Simulation summary

barium nickel arsenide (BaNi2As2) (space group C2/m), (001) face, 11.7 Å slab by DFT-PBE => work function 4.13 eV
alpha-Sr2VO4 (space group I4/mmm), (001) face, 6.3 Å slab by DFT (r2SCAN) => work function 1.92 eV
Pt2Si3 (space group P63/mmc), (0001) surface, 18.1 Å film by DFT-PBE => work function 4.33 eV
hafnium tantalum niobium nitride (HfTaNb2N4) (space group P3m1), (11-20) face, 6.0 Å slab by DFT (r2SCAN) => work function 4.00 eV
hafnium selenide (HfSe2) (space group P6_3/mmc), 2D slab, 4-layer-thick film by DFT (LDA) (remark: doubtful: the cell may not be fully relaxed) => work function 5.91 eV [measured: HfSe2 (phase not stated): work function = 5.5 eV (6-monolayer MBE film on AlN)]
bcc Fe (space group Im-3m), (110) face, 10.0 Å slab by PW91 => work function 4.83 eV [measured: work function = 5.05 eV (bcc, single crystal, (110) face)]
BiSbTe3, point defect Te_{Bi}× in a sheet, 20 atoms per supercell by PW91 (remark: doubtful) => work function 4.68 eV
niobium carbide (Nb2C) (space group P-3m1), (11-20) face, 4.7 Å slab by DFT-PBE => work function 3.39 eV
lithium niobite (LiNbO2), (11-20) face, 4.3 Å slab by DFT-PBE => work function 2.88 eV
niobium tungsten oxide (NbWO4) (space group I-4m2), (100) face, 8.0 Å slab by RPBE => work function 3.37 eV
Ag (space group R-3m), (0001) face, 21.0 Å slab by revPBE => work function 4.30 eV [measured: Ag (Fm-3m): work function = 4.26 eV (flagged relatively uncertain, photoemission)]
Ag-Cu-Sn compound AgCu2Sn (space group Pmn2_1), (100) face, 8.9 Å slab by DFT-PBEsol => work function 4.59 eV
WSiC2 (space group R3m), (11-20) face, 4.7 Å slab by DFT (r2SCAN) => work function 4.64 eV
NbWS2Te2 (space group Cm), 2D slab, 1-layer by r²SCAN+rVV10 (remark: doubtful) => work function 4.94 eV
Rh-Co compound RhCo (space group P-6m2), (11-20) face, 8.0 Å slab by RPBE => work function 4.26 eV
CuP2 (space group P21/c), (110) surface, 10.6 Å film by r²SCAN+D3(BJ) => work function 4.75 eV